| formula | case | method | remark | Gibbs energy barrier at 80 °C (largest rise from the reactants or any minimum reached first) [kJ/mol] | log10 of the Eyring rate per bond in s⁻¹ (80 °C, 1 mol/L of etchant) |
|---|---|---|---|---|---|
| aqueous-phase scission of the gallium–phosphorus bond in Ga(OH)₂(H₂O)-PH₂ (a molecular model for GaP) by the OH⁻ ion | 6 additional explicit water molecules, 1 M etchant, hydrolysis | ωB97M-V/SMD//B3LYP-D4 | this method missed its lab check; the change with temperature is unreliable; the metal has fewer neighbors than in many solids, so may react far more easily than its film; the metal may hold too few waters; ωB97M-V's barriers on metals are below measured ones | 82.7 | 0.6 |
| cleavage of the Si-N bond in SiH₃-NHSiH₃ (a model cluster for hydrogen-rich silicon nitride or polysilazane) by aqueous HF | microsolvated by 3 extra waters, 1 mol/L etchant, associative route | ωB97M-V/SMD//B3LYP-D4 | this method missed its lab check; the change with temperature is unreliable; ωB97M-V's Si-N barriers are far below those from measured etch rates | 66.9 | 3.0 |